Simulation summary

compound & space group & case & functional & remark & surface energy σ [J/m^2] & lab value \\
\hline
ordered Zr$_{0.8}$Ti$_{0.2}$Zn(110) slab & P4/mmm, No. 123 & film thickness 9.2 Å & DFT-r2SCAN & - & 1.9 & - \\
alpha-cristobalite SiO2 & P41212 & (101) surface, 8.2 Å film & DFT-HSE06 & - & 1.2 & SiO2 (amorphous): mean surface energy 0.27 J/m² (surface enthalpy) \\
Y$_{2}$Se$_{2}$Te(010) slab & Immm, No. 71 & film thickness 8.4 Å & DFT-HSE06 & - & 0.4 & - \\
In$_{4}$Pd(001) slab & P4/nbm, No. 125 & film thickness 5.8 Å & CHGNet 0.3.0 (machine-learned potential) & - & 0.1 & - \\
Ba2CuN2 & I4/mmm & (100) surface, 6.0 Å film & DFT-PBEsol & - & 0.9 & - \\
Hf$_{2}$CSb(11$\bar{2}$0) slab & P6$_{3}$/mmc, No. 194 & film thickness 5.1 Å & BEEF-vdW & doubtful: it includes the strain energy of another functional's geometry & 1.8 & - \\
Al$_{4}$GaAs$_{2}$Sb$_{3}$(010) slab & Cm, No. 8 & film thickness 8.4 Å & DFT-HSE06 & - & 0.6 & - \\
BaFeSi3 & I4mm & (100) surface, 6.4 Å film & HISS & doubtful: it includes the strain energy of another functional's geometry & -0.2 & - \\
AlZn$_{3}$Ca(100) slab & I4mm, No. 107 & film thickness 10.4 Å & HSEsol & doubtful: it includes the strain energy of another functional's geometry & 1.1 & - \\
Hf2ZrCN2 & Immm & (010) surface, 11.4 Å film & r²SCAN+SOC & - & 1.7 & - \\
AcHO$_{2}$(100) slab & P2$_{1}$/m, No. 11 & film thickness 8.7 Å & DFT-r2SCAN & - & 0.5 & - \\
NiBi3 & Pnma & (010) surface, 6.1 Å film & DFT (LDA) & doubtful: it includes the strain energy of another functional's geometry & 0.6 & - \\
HfMgSb(001) slab & P4/nmm, No. 129 & film thickness 14.7 Å & HSE12 & doubtful: it includes the strain energy of another functional's geometry & 0.6 & - \\
ScZrN2 & R-3m & (10-10) surface, 9.2 Å film & PET-OMAD-S (machine-learned potential) & - & 3.1 & - \\
Heusler InAg$_{2}$Er(110) slab & - & film thickness 4.9 Å & PET-OMat-S (machine-learned potential) & - & 0.9 & - \\
Pd2Te3 & P-3m1 & (10-10) surface, 3.5 Å film & DFT-PBEsol & - & 0.4 & - \\
GaLa$_{5}$Se$_{4}$(100) slab & I4/m, No. 87 & film thickness 4.8 Å & DFT-HSE06 & doubtful: it includes the strain energy of another functional's geometry & 0.9 & - \\
Sc4Rh3Cu & P4/mmm & (110) surface, 6.7 Å film & DFT-PBEsol & - & 1.7 & - \\
CuNiCo$_{4}$(11$\bar{2}$0) slab & P3m1, No. 156 & film thickness 7.4 Å & DFT-HSE06 & doubtful: it includes the strain energy of another functional's geometry & 1.6 & - \\
PtNiO$_{3}$(11$\bar{2}$0) slab & R$\bar{3}$, No. 148 & film thickness 10.3 Å & DFT-r2SCAN & not the ground state & 1.9 & - \\
zinc diarsenide (ZnAs$_{2}$) & P4$_{3}$2$_{1}$2, No. 96 & (001) facet, film thickness 9.7 Å & DFT-HSE06 & - & 0.4 & - \\
PbCoRuO$_{6}$(11$\bar{2}$0) slab & P312, No. 149 & film thickness 5.0 Å & CHGNet 0.3.0 (machine-learned potential) & - & 0.3 & - \\
SnCaS$_{2}$(100) slab & P4/nmm, No. 129 & film thickness 8.1 Å & DFT-PBEsol & - & 0.5 & - \\
Rb2IrO2F4 & C2/m & (110) surface, 20.7 Å film & SevenNet-0 (machine-learned potential) & - & 0.2 & - \\